DFT results

* AgCdCsTe2(100) surface (space group I-4m2), 6.8 Å thick film: N12-SX calculated direct band gap 1.342 eV
* AlCo3Mn2(100) surface (space group Cmmm), 7.9 Å thick film: LDA (remark: doubtful: it includes the strain energy of another functional's geometry) E_surf 3.32 J m-2